Computed values

We ran ωB97X-D3(BJ) on gaseous W(OH)4Br and found that its permanent dipole moment is 0.25 D.
We ran rev-vdW-DF2 on r2SCAN+rVV10 geometries on the reaction S-S + H2O → S-OH + H-S of one molecule with one S-S bond in amorphous phase of GeS<sub>2</sub> (chosen typical bond 2.02 Å, attacked S 1×S + 1×Ge, leaving S 1×S + 1×Ge at 105° to the bond) (remark: not checked against measurements; a learned potential made the glass) and found that its energy of the unreacted molecule adjacent to the bond vs. the isolated molecule and guest-free glass is -0.37 eV.
We ran ωB97M-V/SMD//B3LYP-D4 on the oxidation of the Si-Si bond in the SiH(OSiH<sub>3</sub>)<sub>2</sub>-SiH<sub>3</sub> cluster (a model for the native oxide of silicon) by H<sub>2</sub>O<sub>2</sub> in the presence of NH<sub>3</sub> in aqueous medium (extra explicit H2O: 3, etchant: 1 M and preassociated, oxidation: multistep) (remark: this method missed its lab check; no saddle was found, so a constrained structure stands in for it) and found that its free energy of the Si–O bond-forming transition state TS1 relative to the isolated reactants at 25 °C is 57.4 kJ/mol.
We ran r2SCAN+rVV10 on a gain peak (mostly the C-O stretch of O bonded to C and two Mo; the highest in wavenumber of 3 such) in the infrared difference spectrum (after less before, reacting groups only, field normal to the surface, 20 cm-1 line width) of the step Ru(dmbd)(CO)3 → Ru(dmbd)(CO)2* + CO* (dmbd = 2,3-dimethylbutadiene) on bare (110)-oriented Mo (cell area 1.1 nm²) (remark: such values missed their lab check in r2SCAN+rVV10; the product may have lower forms) and found that its harmonic frequency is 1343 cm⁻¹.